Computed values

Crystal; Space group; Theory; ΔE_f [eV per atom]
Nb₃RbO₂N₄; C2/m; r2SCAN+rVV10; -1.63